Simulation summary

the reaction Ru(acac)2(CO)2* → Ru(acac)(CO)2* + acac* on Ru(0001) precovered with 5.7 NH per nm², 1.59 nm² cell, acac: acetylacetonate
functional: harmonic transition-state theory on rev-vdW-DF2
remark: this method missed its lab check on clean surfaces' barriers; DFT didn't follow the whole path; may be too fast, as any rise to the separated fragments isn't counted
log10 of the forward rate constant in s⁻¹ (200 °C): 4.6
log10 of the forward rate constant in s⁻¹ (300 °C): 6.2
log10 of the forward rate constant in s⁻¹ (400 °C): 7.4

dissociation step *CHCHCCHCHC → *CHCHCCHCH + *C on the (100) facet of Rh
functional: harmonic transition-state theory on r2SCAN+rVV10//rev-vdW-DF2
remark: the same calculation in rev-vdW-DF2 missed its lab check on barriers
log10 of the forward rate constant in s⁻¹ (200 °C): 6.3
log10 of the forward rate constant in s⁻¹ (300 °C): 7.5
log10 of the forward rate constant in s⁻¹ (400 °C): 8.3
log10 of the backward rate constant in s⁻¹ (300 °C, per site at unit coverages): -0.2

elementary step CH$_{3}$NC(CH)N* → CH$_{3}$NCCH* + N* on the Al/Cu-terminated θ-CuAl$_{2}$(101) surface
functional: harmonic transition-state theory on r2SCAN+rVV10//rev-vdW-DF2
remark: the same calculation in rev-vdW-DF2 missed its lab check on barriers; the surface itself rearranges
log10 of the forward rate constant in s⁻¹ (200 °C): 1.8
log10 of the forward rate constant in s⁻¹ (300 °C): 4.0
log10 of the forward rate constant in s⁻¹ (400 °C): 5.5
log10 of the backward rate constant in s⁻¹ (300 °C, per site at unit coverages): 7.9

reaction CN* → C* + N* on Ir(211) precovered with 3.7 CHC per nm², 1.09 nm² cell
functional: harmonic transition-state theory on rev-vdW-DF2
remark: this method missed its lab check on clean surfaces' barriers; the barrier may be far too high, as the path may not begin at the reactant's lowest pose; the layer rearranges into a higher form than its reference, and a lower one may exist; the search may have missed a lower arrangement of the layer
log10 of the forward rate constant in s⁻¹ (200 °C): -9.3
log10 of the forward rate constant in s⁻¹ (300 °C): -5.5
log10 of the forward rate constant in s⁻¹ (400 °C): -2.9
log10 of the backward rate constant in s⁻¹ (300 °C, per site at unit coverages): 0.3

the reaction H2O2* → OOH* + H* on Mo(110) precovered with 12.5 CO per nm², 1.12 nm² cell
functional: harmonic transition-state theory on r2SCAN+rVV10//rev-vdW-DF2
remark: the same calculation in rev-vdW-DF2 missed its lab check on clean surfaces' barriers; the barrier may be far too high, as the path may not begin at the reactant's lowest pose; only an estimate, as no saddle converged; may be too fast, as any rise to the separated fragments isn't counted; a reactant or product has no intact minimum
log10 of the forward rate constant in s⁻¹ (200 °C): 7.8
log10 of the forward rate constant in s⁻¹ (300 °C): 8.8
log10 of the forward rate constant in s⁻¹ (400 °C): 9.5